At the r2SCAN, against HSE06's band edges level, H_{i} in ZnSiO3 (Ibam) (remark: relaxed again into space group Pbca, with a volume 21% smaller than its try's) shows a donor CTL below the CB minimum of 1.32 eV, an acceptor level position above Ev of 4.21 eV, an energy separation between the deepest defect level and the nearest band edge of 1.32 eV and a formation energy of interstitial H⁺ with the Fermi level at the valence band maximum (H2 gas reference) of -2.11 eV.
At the PBEsol level, Sc6FeSb2 (P-62m) shows a rigidity modulus of 49 GPa and a Young's modulus (Y) of 124 GPa.
According to r2SCAN+rVV10, KBaBiO4 (P4/nmm) has a bulk modulus of 78 GPa.
At the DD-r2SCANH with spin-orbit coupling level, Ba2Ti3O8 (C2/m) shows a difference between the lowest direct and fundamental band gaps (E_dir − Eg) in DD-r2SCANH of 0.04 eV.
According to r²SCAN, the (110) facet of telluropalladinite (Pd9Te4) has an O adsorption energy (r2SCAN) of 2.21 eV, an energy of adsorption of CO (r²SCAN meta-GGA) of -0.57 eV and a r²SCAN adsorption energy difference ΔE_O − ΔE_CO of 2.78 eV.
At the NEVPT2 level, CdCl2 (I-42d) shows a Co(II) ⁴T1(F) d–d band energy of 0.749 eV and a ⁴T1(P) crystal-field transition energy of divalent cobalt of 2.34 eV.
According to r²SCAN, Ca2Bi2Se5 (P-3m1) has a r2SCAN electronic dielectric constant of 9.74.
At the the study of a defect (r2SCAN, against HSE06's band edges) level, interstitial Cu in zinc-blende CdS (F-43m) shows a formation energy of the defect with the Fermi level at mid-gap, under growth conditions that favour it of 0.56 eV and a ΔEf of the interstitial (EF at mid-gap, μ of the pure element) of 0.56 eV.
According to r²SCAN, HfTa5N6 (P-62m) has a bulk modulus of 314 GPa.
At the r²SCAN level, TiVMo2 (Fm-3m) shows a volume per atom of 15 Å³ per atom.
According to r2SCAN+rVV10, the (010) facet of Na3GeTe3 (P21/c) has an E_vac − E_VBM of 4.6 eV.
When La3Si2 (P4/mbm) is measured, the density is 5.633 g/cm³ (X-ray). According to r2SCAN+rVV10, La3Si2 (P4/mbm) has a ρ of 5.63 g/cc, an energy relative to the most stable decomposition products of 10 meV/atom, a cohesive energy of 5.18 eV per atom and a D(EF) of 0.79 per eV per atom.
At the r2SCAN+D4 level, Sb2AsTe2 (C2/m) shows a ρ of 6.18 g/cc, an energy relative to the most stable decomposition products of 35 meV/atom and a D(EF) of 0.11 per eV per atom.
At the r2SCAN+rVV10 level, CuGeSbTe (R3m) shows a ρ of 5.98 g/cc, an energy relative to the most stable decomposition products of 41 meV/atom, a cohesive energy of 3.39 eV per atom and a D(EF) of 0.17 per eV per atom.
At the r²SCAN level, H_{i} in alpha-Pt2Si shows a binding energy of a single interstitial H atom of -1.21 eV, a relaxation volume of one H interstitial of 4.1 Å3 and a M_tot(host cell + one H atom) − M_tot(host cell) of 0.00 μ_B.
According to r²SCAN, Gd3TaO7 (Cmcm) has a bulk modulus of 147 GPa.